Computed values

Calculations on ordered In$_{0.5}$Al$_{0.25}$Ga$_{0.25}$As$_{0.5}$Sb$_{0.5}$ in Pm with DFT-r2SCAN (remark: doubtful: the gap is so narrow that the bands may be inverted) yield a directionally averaged hole effective mass (harmonic mean) of 0.071 m_e.

With DFT-r2SCAN, we obtain for ScHf$_{2}$B$_{6}$ in P6/mmm an average volume per atom of 9.9 A^3/atom.

Calculations on TaAg$_{2}$In in P4mm with PET-OMAD-S (machine-learned potential) yield an elastic tensor component C$_{44}$ of 57.29 GPa, a polycrystalline Poisson's ratio ν (Hill average) of 0.339, an aggregate compressional wave velocity V$_{P}$ of 3.872 km s⁻¹, a speed of sound (shear waves, polycrystal) of 1.911 km s⁻¹ and a Θ$_{D}$ (elastic) of 244.8 K.

Calculations on NbTiB$_{4}$ in P6/mmm with r2SCAN+rVV10 yield a ρ$_{0}$ × λ (∥ c) of 8.867 10⁻¹⁶ Ω m².